Computed values

Q: What does HSE06 on r²SCAN geometries give for In on Si's site at the 90° Shockley partial in Si (Fd-3m) (Burgers vector 1/6⟨112⟩, line along ⟨110⟩, glide plane (111), core structure: glide set, with the single-period reconstruction, one defect per 15.4 Å of line) (remark: the same calculation in r2SCAN missed its lab check)?
A: The defect–dislocation interaction energy at defect charge q = -1, with attraction counted as positive is 0.74 eV and the defect–dislocation interaction energy at defect charge q = 0, with attraction counted as positive is 0.77 eV.